Computed values

formula & space group & case & functional & remark & result \\
\hline
double perovskite Ca2FeOsO6(010) & - & 5.5 Å thick film & DFT (r2SCAN) & doubtful: the run may have ended in a false, metastable or unconverged electronic or spin state & magnetic moment per atom 0.8 Bohr magnetons per atom \\
Ti-Nb-Ga compound Ti4NbGa3 & No. 139 & - & PET-OMAD-S (machine-learned potential) & - & cell volume per atom 16 Å^3/atom \\
Ca3AuIn3Ge2 & P-62m & (10-10) surface, 12.7 Å film & vdW-DF2 & - & WF 3.5 eV \\
cobalt copper oxide (CoCuO3) & No. 148 & substitutional Fe on the Co site (Fe_{Co}), site fraction 1/8 & hybrid DFT (HSE06) & - & largest single-site spin moment (m_max) 1.411 μ_B \\
La-Pd-Ga compound LaPdGa & No. 187 & substitutional Al on the Ga site (Al_{Ga}), site fraction 1/12 & r²SCAN+SOC & doubtful: it includes the strain energy of another functional's geometry & ΔE_sub 0.3 eV \\
Cu2ZnSiSe3Te & No. 8 & neutral antisite Cu on the Te sublattice (Cu_{Te}), 32-atom simulation cell, with respect to the elemental phases & DFT (r2SCAN) & - & formation energy E_f 2.8 eV \\
Rh-Pt-Ga compound RhPtGa4 & No. 123 & substitutional Zn on the Ga site (Zn_{Ga}), site fraction 1/16 & PET-OMAD-S (machine-learned potential) & - & ΔE_sub 0.4 eV \\
Sc-Ir-Co compound Sc2IrCo & No. 225 & neutral Sc vacancy (V_{Sc}), 32-atom simulation cell & hybrid DFT (HSE06) & doubtful & total magnetization of the cell 4.835 μ_B \\
Be2Zn3SSe4 & No. 8 & - & HISS & doubtful & CBM effective mass 0.20 mₑ \\
hafnium niobium nitride (Hf4NbN4) & No. 87 & (001) facet, 9.1 Å thick film & hybrid DFT (HSE06) & - & WF 2.9 eV \\
Zr-Hf-Ta-Co compound ZrHf3TaCo & No. 44 & - & SevenNet-0 (machine-learned potential) & - & cell volume per atom 20 Å^3/atom \\
AuBi & Fm-3m & (110) surface, 14.4 Å film & HISS+SOC & - & N(E) within ~0.2 eV of E_F 0.404 states/eV per atom \\
Ta-Rh-Pt compound Ta6RhPt5 & No. 71 & (001) facet, 5.9 Å thick film & hybrid DFT (HSE06) & - & N(E) within ~0.2 eV of E_F 0.592 states/eV per atom \\
ordered K2.5Li0.5Sb(11-20) & No. 166 & 11.9 Å thick film & DFT (PBEsol) & - & surface formation energy 0.3 J m⁻² \\
zirconium germanide (Zr5Ge4) & No. 193 & substitutional Nb on the Zr site (Nb_{Zr}) (8-fold site), site fraction 1/20 & optB88-vdW & doubtful: it includes the strain energy of another functional's geometry & ΔE_sub 0.5 eV \\
Ni2CuTe2S4 & No. 8 & - & HSE06+D3(BJ) & - & cell volume per atom 16 Å^3/atom \\